formula & symmetry & case & measured & functional & remark & result \\
\hline
InMnTiC & P6$_{3}$mc & - & - & HSE03 & - & net magnetic moment μ 0.95 μB/atom \\
BeCdPb$_{2}$S$_{4}$ & P3m1 & in the Pb$_{2}$CdBeSe$_{4}$ lattice & - & PBEsol & - & hole effective mass m$_{h}$* harmonically averaged over directions 1.677 m0 \\
rhombohedral B2 Cu1 Ge1 O6 & R-3, no. 148 & cell parameters taken from CdB2GeO6 & - & PBEsol & - & density of states within about 0.2 eV of the Fermi energy 0.473 states/eV per atom; DOS spin polarization near E$_{F}$ -99.91 %; maximum spin magnetic moment on a single atom 0.639 Bohr magnetons \\
Ca$_{4}$AsS$_{2}$Cl & I4/mmm & - & - & WC & - & wavenumber of the lowest-lying optical phonon at the Brillouin zone centre (negative if imaginary) 100.5 cm⁻¹ \\
MnRb$_{2}$Br$_{4}$ & I4/mmm & - & - & PBEsol+SOC & not the ground state & net magnetic moment μ 0.71 μB/atom \\
CuPdZr$_{2}$ & P4/mmm & +2% axial strain in the [110] direction & - & PBEsol & - & density of states within about 0.2 eV of the Fermi energy 1.040 states/eV per atom; mean carrier speed at the Fermi energy 3.587 10⁵ m/s; strain energy per atom 1.905 meV per atom; uniaxial stress (tension positive) 1.816 GPa \\
Li$_{6}$PO$_{5}$I & F$\bar{4}$3m & - & - & HSE06+BSE & - & median photon energy of the optical transitions 8.858 eV \\
cerium gallate & Pm-3m, cubic & - & - & MACE-MPA-0 (machine-learned potential) & - & volume 11.8 A^3/atom \\
Sn$_{2}$NbS$_{3}$Se$_{3}$ & R3 & at p = 2 GPa & - & rev-vdW-DF2 & - & reflectivity at 589 nm 35.67 %; real refractive index (589 nm) 3.124; optical constant k at λ = 589 nm 1.555; real refractive index (193 nm) 1.559; optical constant k at λ = 193 nm 2.383 \\
FeNi$_{3}$ & I4/mmm & - & - & optB86b-vdW & doubtful: the average over energy may be far from the value at the Fermi level itself, and can even change the other way & density of states within about 0.2 eV of the Fermi energy 1.017 states/eV per atom \\
HfTiO4 & P-421m & +1% biaxial strain in the (001) plane & HfTiO4 (orthorhombic, Pbcn): optical gap 3.42 eV (nanostructure, nanocrystalline sputtered film, allowed indirect transition, optical transmission) & HSE06 & - & theoretical E$_{g}$ 3.86 eV \\
ZnSiO3 & R3c & - & - & r²SCAN & - & hole effective mass m$_{h}$* harmonically averaged over directions 2.017 m0 \\
GaAlNa$_{4}$F$_{10}$ & C2/m & under +5.4% shear between [100] and [010] & - & r²SCAN & - & median photon energy of the optical transitions 16.44 eV; strain energy per atom 2.060 meV per atom; τ$_{shear}$ 0.993 GPa \\
VPtS4 & Cm & spins 120° spiral & - & HSE06+D3(BJ) & - & net magnetic moment μ 0.00 μB/atom \\
BiTlKH & P3m1 & - & - & HSE06 & - & theoretical E$_{g}$ 0.00 eV \\
ordered Hf$_{0.5}$Zr$_{0.5}$Rh$_{2}$ & F$\bar{4}$3m & - & - & HSE12s+SOC & - & density of states within about 0.2 eV of the Fermi energy 0.892 states/eV per atom \\
PtRu$_{3}$Hf$_{8}$ & P4/mmm & - & - & PBEsol & - & density of states within about 0.4 eV of the Fermi energy 0.884 states/eV per atom; polycrystalline shear modulus in the Voigt-Reuss-Hill approximation 74.28 GPa; Hill-averaged Young's modulus 193.4 GPa; elastic stiffness c11 280.8 GPa; elastic stiffness c12 104.9 GPa; elastic stiffness c13 121.3 GPa \\
CrSI & Pmmn & - & - & LDA (VWN)+U & - & net magnetic moment μ 1.00 μB/atom \\
GaTlLi$_{2}$Se$_{4}$ & I$\bar{4}$2m & - & - & vdW-DF2 & doubtful: it includes the strain energy of another functional's geometry & E$_{f}$ -0.79 eV atom⁻¹ \\
Zn$_{4}$MgS$_{4}$Se & Imm2 & - & - & LDA & doubtful: it includes the strain energy of another functional's geometry & E$_{f}$ -0.96 eV atom⁻¹ \\
ordered Sn$_{0.5}$Ge$_{0.5}$ & C2/m & ε$_{biax}$ = -2.4% in the (010) plane & - & revTPSS & doubtful & mean carrier speed at the Fermi energy 9.188 10⁵ m/s \\
InCoSr & Pnma & in the SrIrIn lattice & - & PBEsol & - & average nearest-neighbor distance 2.833 Å; Co-site bond length averaged over the 9 nearest neighbours 3.005 Å \\
In$_{3}$Ti$_{5}$ & Cmmm & - & - & r²SCAN & - & volume 18.6 A^3/atom \\
kesterite-type copper zinc silicon sulfide & - & - & - & HSE06 & - & elastic stiffness c13 64.79 GPa; elastic stiffness c33 111.2 GPa; elastic stiffness c44 49.18 GPa; Poisson's ratio (Voigt–Reuss–Hill average) 0.301; polycrystalline P-wave velocity 5.667 km s⁻¹; aggregate shear-wave velocity V$_{S}$ 3.025 km s⁻¹ \\
V$_{2}$SnO$_{6}$ & C2/c & - & - & PBEsol & - & E$_{f}$ -2.08 eV atom⁻¹ \\
Cd$_{3}$S$_{2}$Se & P6$_{3}$mc & at p = 2 GPa & - & HSE06 & - & theoretical min. direct gap 1.855 eV; median photon energy of the optical transitions 6.635 eV \\
PbZn$_{2}$S$_{3}$ & P$\bar{3}$m1 & - & - & MACE-MPA-0 (machine-learned potential) & - & polycrystalline shear modulus in the Voigt-Reuss-Hill approximation 23.47 GPa; Hill-averaged Young's modulus 63.42 GPa; elastic stiffness c11 90.79 GPa; elastic stiffness c12 59.40 GPa; elastic stiffness c13 52.84 GPa; elastic stiffness c33 131.4 GPa \\
Ti$_{4}$B$_{2}$SnPb & P2/m & in the Ti$_{4}$C$_{2}$SnPb lattice & - & PBEsol & - & density of states within about 0.2 eV of the Fermi energy 0.335 states/eV per atom \\
Zr$_{2}$S$_{2}$SeTe & Pm & - & - & r²SCAN+rVV10 & doubtful & average electron effective mass 2.12 m0 \\
BAl6N6Sb & R3m & - & - & MS-B86bl & doubtful: it includes the strain energy of another functional's geometry & E$_{f}$ -0.87 eV atom⁻¹ \\
NbAu$_{3}$Se$_{3}$Te & R3m & - & - & HSE06+BSE & - & median photon energy of the optical transitions 4.355 eV \\
BeMgSi$_{2}$P$_{4}$ & I$\bar{4}$ & - & - & PBEsol & without LO-TO splitting & highest-frequency Γ mode without LO–TO splitting 524 cm⁻¹ \\